Simulation summary

compound, symmetry, functional, shear modulus [GPa], Young's modulus [GPa]
As1 Li1 O6 Te1, "R3, No. 146", r2SCAN+rVV10, 135, 314